DFT-HSE06 run on CuGeAsS [Pmn21] finished: theoretical least direct gap = 0.99 eV
DFT-r2SCAN run on Co-Al compound Co2Al5 [P63/mmc, No. 194], H(i) finished: binding energy of one added H atom = -0.35 eV, volume that one added H atom takes up = 3.3 Å³, change of the cell's net moment with one H atom added = 0.00 μB
HSE06, as a correction to r2SCAN+rVV10 run on CuGaSTe(010) slab [Cc, No. 9] finished: ionisation energy by HSE06 = 5.46 eV, electron affinity by HSE06 at the most stable face = 3.78 eV
DFT-r2SCAN run on SrGa2As2 (strontium gallium arsenide) [P2/m, No. 10], neutral V(Ga), Ga-rich conditions finished: formation energy = 2.1 eV
vdW-DF-cx run on 1T-TiSe2 [P-3m1] finished: density = 5.45 g/cm³, energy above competing phases = -29 meV/atom, states at Fermi level = 0.33 per eV per atom [observed: density 5.26 g/cm³ (hexagonal)]
r2SCAN+rVV10 run on Na5TlF8 (sodium thallium fluoride) [Immm, No. 71] finished: bulk modulus = 32 GPa
a search for hops corrected in HSE06 (with a learned potential, which alone relaxed some or all structures) run on YMoO3 (yttrium molybdenum oxide) [Pnma, No. 62] finished: migration barrier for interstitial Cu along the easiest path, by HSE06 = 0.391 eV
DFT-r2SCAN run on Mg-Pt-Sn compound Mg2PtSn [F-43m, No. 216] finished: formation energy = -0.4 eV per atom